Simulation summary

CaLa2YCo (P4/mmm) by r2SCAN -> electrons outside the atoms per formula unit 0.13
Y3PtN (Cmcm) by r2SCAN -> electrons outside the atoms per formula unit 0.06
Y2CuAl7 (P4mm) by r2SCAN -> electrons outside the atoms per formula unit 0.69
Y16Mg3Ni4Al (R3m) by r2SCAN -> electrons outside the atoms per formula unit 0.83
Sc2Te (Pnma) by r2SCAN -> electrons outside the atoms per formula unit 0.08
Sr5Sn2Sb (I4/mcm, no. 140) by r2SCAN -> electrons outside the atoms per formula unit 0.35
MgGa9Al2 (P6/mmm, no. 191) by r2SCAN -> electrons outside the atoms per formula unit 0.05
Zr3RuCu (Cmcm, no. 63) by r2SCAN -> electrons outside the atoms per formula unit 0.17
La4Y5 (I4/mmm) by r2SCAN -> electrons outside the atoms per formula unit 0.17
Y5Cu2Ga (I4/mcm, no. 140) by r2SCAN -> electrons outside the atoms per formula unit 0.15
YMg6Cu6 (Immm, no. 71) by r2SCAN -> electrons outside the atoms per formula unit 0.09
Ti8Bi (I4/mmm, no. 139) by r2SCAN -> electrons outside the atoms per formula unit 0.24
ScTi5 (P-62m, no. 189) by r2SCAN -> electrons outside the atoms per formula unit 0.29
Ca6SiN2 (C2/m, no. 12) by r2SCAN+rVV10 -> electrons outside the atoms per formula unit 0.52
ZrTi3Rh2 (P4mm, no. 99) by r2SCAN -> electrons outside the atoms per formula unit 0.16
Y3AuZn (Cmcm, no. 63) by r2SCAN -> electrons outside the atoms per formula unit 0.18